With LDA, we obtain for TiO2:Be,Sb (rutile, 1 Be_Ti + 2 Sb_Ti in 16 f.u.) (minimum-energy configuration among those examined, no residual stress, sp. gr. P1, rutile parent-cell axes (a ≤ b)) (remark: the same calculation in PBEsol on the r2SCAN+rVV10 structure missed its lab check; the rutile cell is partly reconstructed; the rutile cell can't hold a distortion that may lower it) an aa component of the electronic dielectric tensor of 6.33, an ε∞ along b of 6.32 and an optical permittivity ε∞ along c of 7.44.

Calculations on a perovskite SrZrO3 supercell of 8 formula units with 1 Zr replaced by Sr and 1 O removed (stress-free P1 cell, most stable ordering found, pseudocubic frame with a ≤ b ≤ c) with LDA (remark: the same calculation in PBEsol on the r2SCAN+rVV10 structure missed its lab check) yield an aa component of the electronic dielectric tensor of 4.49, an ε∞ along b of 4.49 and an optical permittivity ε∞ along c of 4.45.

Calculations on perovskite-type CaTiO3 with 2 Ca replaced by K and 1 O removed, per 8 formula units (most stable configuration found, stress-free, Pm symmetry, pseudocubic setting (a ≤ b ≤ c)) with PBEsol on r2SCAN+rVV10 geometries (remark: this method missed its lab check) yield an aa component of the electronic dielectric tensor of 5.94, an ε∞ along b of 6.07 and an optical permittivity ε∞ along c of 5.93.

Calculations on a cell of 16 MgO formula units in the NaCl structure with 1 Cd substituting for Mg (zero stress, Im-3m, pseudocubic axes a ≤ b ≤ c) with PBEsol (remark: the same calculation in PBEsol on the r2SCAN+rVV10 structure missed its lab check) yield an aa component of the electronic dielectric tensor of 3.34, an ε∞ along b of 3.34 and an optical permittivity ε∞ along c of 3.34.

Calculations on perovskite PbTiO3 with 4 Zr for Ti in 8 formula units (one quasi-random cell, stress-free, space group Cc, pseudocubic axes a ≤ b ≤ c) with PBEsol (remark: the same calculation in PBEsol on the r2SCAN+rVV10 structure missed its lab check) yield an aa component of the electronic dielectric tensor of 6.82, an ε∞ along b of 6.71 and an optical permittivity ε∞ along c of 6.71.

Calculations on perovskite BaTiO3:Sr,Zr (2 Sr_Ba + 2 Zr_Ti per 8 f.u.) (Cm (No. 8), single SQS cell at zero stress, a ≤ b ≤ c in the pseudocubic setting) with PBEsol (remark: the same calculation in PBEsol on the r2SCAN+rVV10 structure missed its lab check) yield an aa component of the electronic dielectric tensor of 5.58, an ε∞ along b of 5.58 and an optical permittivity ε∞ along c of 5.27.

With LDA, we obtain for perovskite SrZrO3:Ga,F (1 Ga_Zr + 1 F_O per 8 f.u.) (stress-free P1 cell, most stable ordering found, pseudocubic frame with a ≤ b ≤ c) (remark: the same calculation in PBEsol on the r2SCAN+rVV10 structure missed its lab check) an aa component of the electronic dielectric tensor of 4.55, an ε∞ along b of 4.56 and an optical permittivity ε∞ along c of 4.46.

With PBEsol, we obtain for a perovskite BaZrO3 supercell of 8 formula units with 1 Zr replaced by Zn and 1 O removed (lowest-energy configuration found, zero stress, space group Cm, pseudocubic axes with a ≤ b ≤ c) (remark: the same calculation in PBEsol on the r2SCAN+rVV10 structure missed its lab check) an aa component of the electronic dielectric tensor of 4.87, an ε∞ along b of 4.87 and an optical permittivity ε∞ along c of 4.81.